Calculated properties

Q: What does r2SCAN+rVV10 give for Al3Si4Sb3 (P1, No. 1) (no spin)?
A: The volume per atom is 25.8 A^3/atom.

Task: estimate the derived from diffusion Monte Carlo on cohesion (with LDA's fixed nodes) and from the RPA on formation and cohesion (on r2SCAN's orbitals) result for SbO5P (C2/c, No. 15).
Answer: cohesive-energy deficit in the random-phase approximation (RPA) 0.28 eV/atom

Task: estimate the PBEsol+DMFT at 600 K, paramagnetic result for CrTiMoO6 (P-421m) (double counting: following, kelvin: 600).
Answer: Eg (DMFT, paramagnetic) 0.4 eV, largest long-time local moment (z component, paramagnetic DMFT) 2.90 μ_B and largest equal-time local moment along one axis in DMFT 3.07 μ_B

Q: What does r2SCAN give for the (110) surface of Ga2Mn3Li4Te9 (C2, No. 5)?
A: The surface energy per unit area is 0.33 J m⁻².

Task: estimate the r2SCAN+U result for RuTiZnLiO6 (R3, No. 146).
Answer: modulus of elasticity in shear 89 GPa and elastic modulus 228 GPa

Task: estimate the r2SCAN+U result for Ni2Ra2O5 (R32, No. 155).
Answer: formation energy per atom -1.74 eV/atom

Task: estimate the r2SCAN result for Ru6Si (Amm2, No. 38).
Answer: theoretical bandgap energy 0.00 eV

Task: estimate the r2SCAN+U result for Fe2SrSiO5 (P4/nmm, No. 129).
Answer: volume per atom 15.8 A^3/atom

Q: What does HSE06 give for TcCaO3 (R-3c, No. 167)?
A: The theoretical Eg (direct) is 2.79 eV.

Task: estimate the r2SCAN+U result for NiAgRbF6 (F-43m, No. 216).
Answer: bulk modulus K 85 GPa

Q: What does r2SCAN give for the (110) surface of Sn2InV9 (P4/mmm, No. 123)?
A: The surface energy per unit area is 1.61 J m⁻².

Task: estimate the r2SCAN result for Ba2TiNbO6 (I41/amd).
Answer: formation energy per atom -3.27 eV/atom

Task: estimate the r2SCAN result for corundum-type Ta2Mg4O9.
Answer: modulus of elasticity in shear 86 GPa and elastic modulus 219 GPa

Task: estimate the r2SCAN+rVV10 result for ReNaSiO6 (P2/c, No. 13).
Answer: magnetic moment 0.00 μB/atom

Task: estimate the r2SCAN result for AlInMg2Dy2La2 (P-4m2, No. 115).
Answer: bulk modulus K 49 GPa

Task: estimate the r2SCAN+rVV10 result for HfGe4Bi5 (Pm, No. 6).
Answer: formation energy per atom -0.06 eV/atom

Q: What does r2SCAN+rVV10 give for Sc2Si5Sb3 (R-3m, No. 166)?
A: The density ρ is 4.67 g/cc, the decomposition energy (negative if stable) is 321 meV atom⁻¹, the cohesion energy is 4.22 eV/atom and the N(EF) is 0.49 per eV per atom.

Q: What does HSE06 give for Tc3Ba2O8 (Cmmm, No. 65)?
A: The magnetic moment is 0.00 μB/atom.

Q: What does r2SCAN give for the (211) surface of SrI2-type calcium chloride?
A: The surface energy per unit area is 0.28 J m⁻².

Task: estimate the r2SCAN result for the (110) surface of Hf3Ti4Fe16In (P-43m).
Answer: surface energy per unit area 2.47 J m⁻²

Q: What does r2SCAN give for Fe2ReYB2 (R-3m, No. 166)?
A: The bulk modulus K is 165 GPa.

Task: estimate the r2SCAN result for La2MnRuP2O2 (P-4m2).
Answer: theoretical bandgap energy 0.00 eV

Q: What does r2SCAN give for CsFeSiO4 (Pmc21)?
A: The largest atomic magnetic moment is 3.49 μ_B, the magnetization is 0.00 T and the energetic preference for ferromagnetism over the lowest-lying alternative ordering is -397.8 meV per magnetic atom.

Q: What does r2SCAN give for Y3SiH4 (P4/mmm, No. 123) (remark: the crystal is unstable)?
A: The H2 release energy is 1.31 eV per molecule.